## amorphous SiO2 on amorphous InGaZnO4, O vacancy with added N (charge +5; 0.5 Å into the amorphous InGaZnO4 from the interface; nearest its centre are N at 0.0 Å, O at 1.2 Å and O at 1.4 Å) in a stack
PBEsol on HSE06 geometries results
remark: atoms' shifts narrowly missed their lab check; one small model of the interface; includes a wider rearrangement of the stack; an unsure alignment; atoms move off their sites; the passivant doesn't stay bonded at the defect
change in O 1s binding energy on introducing the defect (initial-state model, single atom, higher in value of 2 kinds of site 3.0 Å from the defect centre): 1.02 eV
defect-induced initial-state ΔE<sub>B</sub>(O 1s) for one atom at a distance of 3.2 Å from the defect center: 1.23 eV
defect-induced initial-state ΔE<sub>B</sub>(Zn 2p) for one atom at a distance of 3.3 Å from the defect center: 0.43 eV
defect-induced initial-state ΔE<sub>B</sub>(Ga 2p) for one atom at a distance of 3.3 Å from the defect center: 0.58 eV
defect-induced initial-state ΔE<sub>B</sub>(O 1s) for one atom at a distance of 3.4 Å from the defect center: 1.02 eV
change in O 1s binding energy on introducing the defect (initial-state model, single atom, lower in value of 2 kinds of site 3.5 Å from the defect centre): 0.56 eV